Simulation summary

formula & system & method & remark & result \\
\hline
monoclinic HfO$_{2}$ & Co interstitial ($\mathrm{Co_{i}}$), net spin moment: 0 μB for charge -1, 1 μB for charge -2 & DFT (r2SCAN) & a lower electronic state was found; one charge is never the lowest (negative U); the carrier changes its orbital on the way; one vibration describes it poorly; one charge would lose its carrier to a band; from an extrapolated curve; such barriers missed their lab check, and real ones can be far lower & E$_{b}$,n (classical, CC diagram, q = -1 before capture) 0.91 eV; electron capture barrier from Marcus theory (initial charge state -1) 0.86 eV \\
GaN & Au substituting for Ga ($\mathrm{Au_{Ga}}$), net spin moment: 2 μB for charge 0, 1 μB for charge -1 & hybrid DFT (HSE06) & from an extrapolated curve; such barriers missed their lab check, and real ones can be far lower & E$_{b}$,n (classical, CC diagram, q = 0 before capture) 0.95 eV; height of the crossing point above the initial-state minimum in the configuration coordinate diagram, hole capture at q = -1 0.84 eV \\